Relaxed structures from a DFT study of the etch step (*Ge)SiH2Cl + HCl(g) → *GeH + SiH2Cl2(g) (HCl breaking the last Si-Ge back bond) on Ge(111), with one H on each top Ge atom

They can include metastable forms, forms that only their symmetry keeps from distorting, and reference structures, such as a clean host or a free molecule. Many lattices were held, and may come from another functional. Learned potentials proposed many of the starting structures, and made any amorphous part.

A slab (2 Cl, 54 Ge, 20 H and 1 Si atoms), relaxed in r2SCAN+rVV10 with the first 27 atoms held:
77
Lattice="11.9997 0 0 -5.9999 10.3921 0 0 0 27.5" pbc="T T F"
H 0 0 6
H 4 0 6
H 8 0 6
H -2 3.464 6
H 2 3.464 6
H 6 3.464 6
H -4 6.928 6
H 0 6.928 6
H 4 6.928 6
Ge 0 0 7.541
Ge 4 0 7.541
Ge 8 0 7.541
Ge -2 3.464 7.541
Ge 2 3.464 7.541
Ge 6 3.464 7.541
Ge -4 6.928 7.541
Ge 0 6.928 7.541
Ge 4 6.928 7.541
Ge 0 2.309 8.358
Ge 4 2.309 8.358
Ge 8 2.309 8.358
Ge -2 5.773 8.358
Ge 2 5.773 8.358
Ge 6 5.773 8.358
Ge -4 9.237 8.358
Ge 0 9.237 8.358
Ge 4 9.237 8.358
Ge -0.002 2.31 10.79
Ge 4 2.311 10.796
Ge 7.997 2.309 10.795
Ge -2.002 5.774 10.795
Ge 1.998 5.774 10.799
Ge 6.002 5.77 10.797
Ge -4.002 9.24 10.791
Ge -0.005 9.24 10.797
Ge 3.994 9.237 10.797
Ge 1.999 1.156 11.605
Ge 5.999 1.156 11.62
Ge 10 1.155 11.609
Ge -0.001 4.616 11.61
Ge 4.001 4.619 11.619
Ge 8.002 4.616 11.622
Ge -2.005 8.084 11.609
Ge 1.995 8.083 11.623
Ge 5.999 8.082 11.605
Ge 2.005 1.152 14.044
Ge 9.999 1.154 14.049
Ge -2.005 8.089 14.049
Ge 6.003 8.083 14.048
Ge 5.999 1.15 14.066
Ge -0.001 4.616 14.05
Ge 3.999 4.61 14.07
Ge 8.003 4.615 14.067
Ge 1.986 8.085 14.071
Ge 0.004 0.003 14.832
Ge -1.994 3.458 14.849
Ge 1.993 3.454 14.845
Ge -3.996 6.927 14.841
Ge -0.017 6.92 14.84
Ge 3.997 6.93 14.839
Ge 3.997 -0.001 14.851
Ge 8.007 0.004 14.855
Ge 6.006 3.459 14.859
H 0.017 0.001 16.383
H 8.029 0.017 16.401
H 1.992 3.429 16.393
H -1.985 3.451 16.399
H 6.01 3.451 16.409
H -3.986 6.937 16.391
H -0.057 6.893 16.383
H -2.013 10.387 16.399
Si 4.137 7.042 17.204
H 5.339 6.339 17.714
H 4.138 8.443 17.69
Cl 2.494 6.12 18.092
H 0.998 7.998 18.412
Cl 0.245 9.032 18.564

A slab (2 Cl, 54 Ge, 20 H and 1 Si atoms), relaxed in r2SCAN+rVV10 with the first 27 atoms held:
77
Lattice="11.9997 0 0 -5.9999 10.3921 0 0 0 27.5" pbc="T T F"
H 0 0 6
H 4 0 6
H 8 0 6
H -2 3.464 6
H 2 3.464 6
H 6 3.464 6
H -4 6.928 6
H 0 6.928 6
H 4 6.928 6
Ge 0 0 7.541
Ge 4 0 7.541
Ge 8 0 7.541
Ge -2 3.464 7.541
Ge 2 3.464 7.541
Ge 6 3.464 7.541
Ge -4 6.928 7.541
Ge 0 6.928 7.541
Ge 4 6.928 7.541
Ge 0 2.309 8.358
Ge 4 2.309 8.358
Ge 8 2.309 8.358
Ge -2 5.773 8.358
Ge 2 5.773 8.358
Ge 6 5.773 8.358
Ge -4 9.237 8.358
Ge 0 9.237 8.358
Ge 4 9.237 8.358
Ge 0 2.307 10.793
Ge 4 2.309 10.798
Ge 8.002 2.306 10.794
Ge -1.998 5.77 10.793
Ge 2.004 5.767 10.8
Ge 5.999 5.766 10.799
Ge -4 9.235 10.791
Ge 0 9.234 10.793
Ge 4 9.237 10.795
Ge 2 1.15 11.609
Ge 6.002 1.15 11.609
Ge 10.003 1.152 11.616
Ge 0.002 4.614 11.613
Ge 4.002 4.614 11.639
Ge 8.005 4.615 11.612
Ge -2.001 8.079 11.606
Ge 2.002 8.077 11.612
Ge 6.002 8.078 11.605
Ge 5.998 1.145 14.05
Ge -2.001 8.083 14.045
Ge 6.003 8.08 14.046
Ge 1.999 1.146 14.051
Ge 10.004 1.152 14.06
Ge -0.001 4.614 14.056
Ge 4 4.608 14.094
Ge 8.008 4.614 14.052
Ge 1.995 8.079 14.058
Ge 6.019 3.449 14.84
Ge -3.997 6.923 14.832
Ge -0.008 6.924 14.837
Ge 4.005 6.934 14.831
Ge -2.001 10.387 14.843
Ge 2.002 10.389 14.842
Ge 6.003 10.383 14.846
Ge 1.989 3.447 14.852
Ge -1.996 3.46 14.852
H 1.952 3.407 16.4
H 6.069 3.424 16.39
H -1.991 3.46 16.401
H -3.99 6.926 16.383
H -0.034 6.934 16.384
H 4.032 6.979 16.375
H -1.996 10.383 16.393
H 1.997 10.39 16.392
H 6.007 10.371 16.396
H 4.075 4.52 17.293
Cl 1.878 5.915 18.501
Si 3.734 5.071 18.612
H 4.691 6.094 19.067
Cl 3.713 3.535 19.953

A slab (2 Cl, 54 Ge, 20 H and 1 Si atoms), relaxed in r2SCAN+rVV10 with the first 27 atoms held:
77
Lattice="11.9997 0 0 -5.9999 10.3921 0 0 0 27.5" pbc="T T F"
H 0 0 6
H 4 0 6
H 8 0 6
H -2 3.464 6
H 2 3.464 6
H 6 3.464 6
H -4 6.928 6
H 0 6.928 6
H 4 6.928 6
Ge 0 0 7.541
Ge 4 0 7.541
Ge 8 0 7.541
Ge -2 3.464 7.541
Ge 2 3.464 7.541
Ge 6 3.464 7.541
Ge -4 6.928 7.541
Ge 0 6.928 7.541
Ge 4 6.928 7.541
Ge 0 2.309 8.358
Ge 4 2.309 8.358
Ge 8 2.309 8.358
Ge -2 5.773 8.358
Ge 2 5.773 8.358
Ge 6 5.773 8.358
Ge -4 9.237 8.358
Ge 0 9.237 8.358
Ge 4 9.237 8.358
Ge 0.003 2.313 10.796
Ge 3.998 2.315 10.797
Ge 7.998 2.307 10.791
Ge -2 5.772 10.795
Ge 2.002 5.775 10.796
Ge 6.001 5.778 10.798
Ge -4 9.244 10.797
Ge -0.001 9.238 10.789
Ge 4.006 9.239 10.795
Ge 2.003 1.16 11.623
Ge 5.999 1.153 11.604
Ge 10.001 1.157 11.607
Ge 0.004 4.62 11.617
Ge 4.002 4.623 11.625
Ge 8 4.615 11.606
Ge -1.998 8.083 11.607
Ge 2.003 8.086 11.598
Ge 6.006 8.085 11.625
Ge 5.995 1.15 14.043
Ge 10 1.154 14.046
Ge 8.002 4.614 14.046
Ge -1.995 8.084 14.047
Ge 2 8.083 14.038
Ge 2.004 1.153 14.068
Ge 0.001 4.615 14.061
Ge 4.004 4.612 14.075
Ge 6.013 8.088 14.072
Ge -0.004 0.01 14.85
Ge 8 0 14.827
Ge 6.012 3.451 14.845
Ge 9.999 3.46 14.841
Ge -3.982 6.916 14.838
Ge 0.004 6.927 14.834
Ge 4.004 6.932 14.841
Ge 2 3.462 14.857
Ge -1.995 10.386 14.85
H 11.977 0.027 16.396
H 6.027 3.416 16.392
H 2 3.459 16.408
H 9.998 3.456 16.39
H -3.938 6.892 16.382
H 0.007 6.939 16.385
H -1.974 10.384 16.398
H 1.999 10.386 16.379
Si 3.885 7.066 17.206
H 2.66 6.429 17.743
H 3.964 8.471 17.672
Cl 5.494 6.075 18.08
H 6.943 7.95 18.422
Cl -4.34 9.011 18.574

A slab (2 Cl, 54 Ge, 20 H and 1 Si atoms), relaxed in r2SCAN+rVV10 with the first 27 atoms held:
77
Lattice="11.9997 0 0 -5.9999 10.3921 0 0 0 27.5" pbc="T T F"
H 0 0 6
H 4 0 6
H 8 0 6
H -2 3.464 6
H 2 3.464 6
H 6 3.464 6
H -4 6.928 6
H 0 6.928 6
H 4 6.928 6
Ge 0 0 7.541
Ge 4 0 7.541
Ge 8 0 7.541
Ge -2 3.464 7.541
Ge 2 3.464 7.541
Ge 6 3.464 7.541
Ge -4 6.928 7.541
Ge 0 6.928 7.541
Ge 4 6.928 7.541
Ge 0 2.309 8.358
Ge 4 2.309 8.358
Ge 8 2.309 8.358
Ge -2 5.773 8.358
Ge 2 5.773 8.358
Ge 6 5.773 8.358
Ge -4 9.237 8.358
Ge 0 9.237 8.358
Ge 4 9.237 8.358
Ge 0 2.312 10.796
Ge 3.999 2.311 10.796
Ge 7.998 2.309 10.791
Ge -1.998 5.77 10.796
Ge 1.999 5.773 10.8
Ge 5.996 5.77 10.795
Ge -3.999 9.235 10.791
Ge 0.003 9.233 10.796
Ge 3.998 9.237 10.795
Ge 2 1.15 11.606
Ge 6 1.152 11.608
Ge 9.998 1.155 11.607
Ge 0.002 4.618 11.63
Ge 3.998 4.618 11.626
Ge 7.999 4.617 11.608
Ge -1.999 8.08 11.609
Ge 2.003 8.08 11.626
Ge 6.002 8.08 11.602
Ge 1.989 1.156 14.046
Ge 9.993 1.153 14.048
Ge 7.997 4.611 14.05
Ge 6.004 8.081 14.042
Ge 6.004 1.155 14.052
Ge -0.004 4.615 14.077
Ge 3.996 4.617 14.075
Ge -2 8.071 14.052
Ge 2 8.077 14.075
Ge 8 6.917 14.835
Ge -2.004 10.389 14.814
Ge 5.992 10.39 14.83
Ge 1.996 3.454 14.858
Ge 6 3.461 14.852
Ge 9.993 3.457 14.85
Ge -0.004 6.924 14.863
Ge 4.013 6.93 14.86
Ge 2 10.39 14.851
H 4.019 0.008 16.375
H 8 0.012 16.401
H 11.989 0.009 16.377
H 2 3.411 16.404
H 6.015 3.45 16.402
H 9.986 3.448 16.4
H -0.028 6.94 16.41
H 8.01 6.905 16.383
Si 4.191 7.018 17.226
H -3.27 9.679 17.558
H 5.438 6.358 17.679
H 4.17 8.423 17.698
Cl 2.602 6.031 18.097
Cl -4.066 9.223 18.46

A slab (2 Cl, 54 Ge, 20 H and 1 Si atoms), relaxed in r2SCAN+rVV10 with the first 27 atoms held:
77
Lattice="11.9997 0 0 -5.9999 10.3921 0 0 0 27.5" pbc="T T F"
H 0 0 6
H 4 0 6
H 8 0 6
H -2 3.464 6
H 2 3.464 6
H 6 3.464 6
H -4 6.928 6
H 0 6.928 6
H 4 6.928 6
Ge 0 0 7.541
Ge 4 0 7.541
Ge 8 0 7.541
Ge -2 3.464 7.541
Ge 2 3.464 7.541
Ge 6 3.464 7.541
Ge -4 6.928 7.541
Ge 0 6.928 7.541
Ge 4 6.928 7.541
Ge 0 2.309 8.358
Ge 4 2.309 8.358
Ge 8 2.309 8.358
Ge -2 5.773 8.358
Ge 2 5.773 8.358
Ge 6 5.773 8.358
Ge -4 9.237 8.358
Ge 0 9.237 8.358
Ge 4 9.237 8.358
Ge 0.002 2.31 10.795
Ge 3.999 2.314 10.799
Ge 7.999 2.307 10.791
Ge -1.998 5.774 10.794
Ge 2.003 5.773 10.797
Ge 5.996 5.771 10.796
Ge -3.998 9.239 10.795
Ge -0.002 9.237 10.793
Ge 4.001 9.239 10.792
Ge 2.002 1.154 11.616
Ge 6 1.153 11.608
Ge 10.002 1.155 11.609
Ge 0.003 4.619 11.613
Ge 4 4.62 11.638
Ge 8.001 4.616 11.603
Ge -1.999 8.081 11.619
Ge 2 8.083 11.605
Ge 6.002 8.082 11.606
Ge 6 1.153 14.048
Ge 10 1.155 14.05
Ge 8 4.603 14.043
Ge 2.004 8.082 14.047
Ge 5.991 8.086 14.048
Ge 2.002 1.153 14.06
Ge 0.002 4.617 14.056
Ge 4 4.617 14.093
Ge -1.99 8.089 14.066
Ge -0.001 0.002 14.842
Ge 8.002 0 14.836
Ge -1.997 3.462 14.842
Ge 0.01 6.924 14.849
Ge 7.998 6.916 14.808
Ge 4.006 0.006 14.854
Ge 1.994 3.457 14.86
Ge 6.009 3.455 14.854
Ge 4.001 6.934 14.869
H 4.025 0.012 16.4
H 1.968 3.439 16.406
H 6.051 3.434 16.4
H 9.998 3.462 16.392
H 0.025 6.92 16.399
H 7.991 6.861 16.371
H 2.007 10.391 16.387
H 5.986 10.391 16.39
Si 4.02 7.098 17.249
H -3.998 8.154 17.581
H 2.817 7.815 17.734
H 5.236 7.811 17.705
Cl 4.028 5.227 18.113
Cl -3.927 9.073 18.484

A slab (2 Cl, 54 Ge, 20 H and 1 Si atoms), relaxed in r2SCAN+rVV10 with the first 27 atoms held:
77
Lattice="11.9997 0 0 -5.9999 10.3921 0 0 0 27.5" pbc="T T F"
H 0 0 6
H 4 0 6
H 8 0 6
H -2 3.464 6
H 2 3.464 6
H 6 3.464 6
H -4 6.928 6
H 0 6.928 6
H 4 6.928 6
Ge 0 0 7.541
Ge 4 0 7.541
Ge 8 0 7.541
Ge -2 3.464 7.541
Ge 2 3.464 7.541
Ge 6 3.464 7.541
Ge -4 6.928 7.541
Ge 0 6.928 7.541
Ge 4 6.928 7.541
Ge 0 2.309 8.358
Ge 4 2.309 8.358
Ge 8 2.309 8.358
Ge -2 5.773 8.358
Ge 2 5.773 8.358
Ge 6 5.773 8.358
Ge -4 9.237 8.358
Ge 0 9.237 8.358
Ge 4 9.237 8.358
Ge 0 2.315 10.796
Ge 3.999 2.313 10.796
Ge 7.999 2.304 10.792
Ge -1.996 5.771 10.796
Ge 2 5.776 10.8
Ge 5.997 5.767 10.795
Ge -3.996 9.241 10.79
Ge 0.005 9.24 10.795
Ge 4.001 9.238 10.794
Ge 2.001 1.157 11.608
Ge 5.999 1.156 11.617
Ge 10.002 1.155 11.612
Ge 0.005 4.621 11.629
Ge 3.997 4.619 11.63
Ge 8.002 4.614 11.604
Ge -1.995 8.083 11.606
Ge 2.004 8.083 11.62
Ge 6.006 8.08 11.597
Ge 2.006 1.157 14.048
Ge 8.005 4.605 14.045
Ge 6.002 8.091 14.037
Ge 6.002 1.153 14.06
Ge 10 1.156 14.052
Ge 0.008 4.618 14.076
Ge 4.002 4.62 14.08
Ge -1.984 8.09 14.051
Ge 2.007 8.083 14.067
Ge 0.003 0.007 14.834
Ge -3.99 6.922 14.797
Ge 4.002 0.003 14.851
Ge 8.007 0.002 14.851
Ge -1.995 3.461 14.85
Ge 2.006 3.453 14.86
Ge 6.008 3.461 14.855
Ge 0.006 6.929 14.859
Ge 4.015 6.934 14.857
H 4.009 -0.001 16.398
H 8.009 0.007 16.401
H 11.993 0.006 16.38
H 2.003 3.406 16.406
H 6.026 3.457 16.405
H 9.993 3.456 16.399
H -0.01 6.946 16.406
H 8.019 6.872 16.36
Si 4.177 7.038 17.222
H -4.122 8.149 17.541
H 5.457 6.443 17.675
H 4.092 8.442 17.687
Cl 2.641 5.979 18.098
Cl -4.225 9.051 18.459
